{"formula": "rhombohedral TaBSe", "sg": "R-3m", "xc": "r²SCAN+rVV10", "shear modulus of elasticity [GPa]": 52.8, "Young's modulus (Y) [GPa]": 130, "Poisson's ratio": 0.23, "mass density [g/cm³]": 9.97, "B [GPa]": 62.0, "elastic anisotropy index Aᵁ": 4.8}
{"formula": "NaFe(AsO4)F", "sg": "C2/c", "xc": "r²SCAN+U", "shear modulus of elasticity [GPa]": 45.9, "Young's modulus (Y) [GPa]": 116, "Poisson's ratio": 0.27, "mass density [g/cm³]": 4.05, "B [GPa]": 81.3, "elastic anisotropy index Aᵁ": 0.85}
{"formula": "hexagonal Ca3As2P", "sg": "P-62m", "xc": "r²SCAN+rVV10", "shear modulus of elasticity [GPa]": 35.1, "Young's modulus (Y) [GPa]": 86.5, "Poisson's ratio": 0.23, "mass density [g/cm³]": 3.30, "B [GPa]": 54.2, "elastic anisotropy index Aᵁ": 0.07}
{"formula": "triclinic AgPdO(PO4)", "sg": "P-1", "xc": "r2SCAN meta-GGA", "shear modulus of elasticity [GPa]": 38.0, "Young's modulus (Y) [GPa]": 102, "Poisson's ratio": 0.34, "mass density [g/cm³]": 5.71, "B [GPa]": 94.7, "elastic anisotropy index Aᵁ": 1.6}
{"formula": "tetragonal SrCaFeO4", "sg": "I4mm", "xc": "r²SCAN+U", "shear modulus of elasticity [GPa]": 73.5, "Young's modulus (Y) [GPa]": 186, "Poisson's ratio": 0.27, "mass density [g/cm³]": 4.68, "B [GPa]": 134, "elastic anisotropy index Aᵁ": 0.03}
{"formula": "trigonal CaRh2O6", "sg": "P-31m", "xc": "r2SCAN meta-GGA", "shear modulus of elasticity [GPa]": 47.0, "Young's modulus (Y) [GPa]": 123, "Poisson's ratio": 0.31, "mass density [g/cm³]": 4.99, "B [GPa]": 96.8, "elastic anisotropy index Aᵁ": 0.73}
{"formula": "Pt5Ag", "sg": "Cmmm", "xc": "r2SCAN meta-GGA", "shear modulus of elasticity [GPa]": 66.3, "Young's modulus (Y) [GPa]": 182, "Poisson's ratio": 0.37, "mass density [g/cm³]": 19.3, "B [GPa]": 237, "elastic anisotropy index Aᵁ": 0.49}
{"formula": "orthorhombic SrAg5Al7", "sg": "Imm2", "xc": "r2SCAN meta-GGA", "shear modulus of elasticity [GPa]": 52.1, "Young's modulus (Y) [GPa]": 130, "Poisson's ratio": 0.25, "mass density [g/cm³]": 5.76, "B [GPa]": 86.8, "elastic anisotropy index Aᵁ": 0.07}